First-principles data

formula, symmetry, expt., method, calculated electronic band gap [eV]
WO3, P21/c, "WO3 (phase not stated): band gap = 2.7 eV (indirect, approximate)", HSE06, 3.1